Nb₂PtS₄Se₂ (space group C2/m) / HSE06+D3(BJ) / ΔE_f: -1.0 eV per atom
MnAg₂GeS₄ (space group I-4), P atom occupying a S lattice site, 1/16 substitution / DFT-LDA (remark: doubtful: it includes the strain energy of another functional's geometry) / substitution energy: 1.4 eV
In₂Pd₉Y (space group P4/mmm), neutral O at an interstitial site, 24 atoms per supercell, pure elements as reference / SevenNet-l3i5 (machine-learned potential) / formation enthalpy: -0.9 eV
PdAu2Sn4 (space group C2/m), (010) surface, 8.3 Å film / r2SCAN meta-GGA / surface energy per unit area: 0.8 J/m²
K₅H₄F (space group Immm) / r2SCAN+rVV10 / atomic volume: 21 Å³/atom
Pt5Se9Te (space group P1), neutral Pt-on-Se antisite (site 7 of 9), 30-atom cell, from the pure elements / r2SCAN+rVV10 / formation enthalpy: 1.2 eV
ZrGd₂O₅ (space group Cmcm) / GGA-PBEsol / calculated E_g: 3.2 eV
HgZn3S4 (space group P3m1), (11-20) surface, 7.7 Å film / DFT-LDA / CBM depth below vacuum: 4.3 eV